DFT results

According to HSE06, of the electrons alone, at long wavelengths, rhombohedral sodium azide has a Δn of 0.404 and a RI of 1.493. Experimentally, it has a size of the birefringence of 0.36 (at 589 nm) and a refractive index of 1.38 (in the basal plane).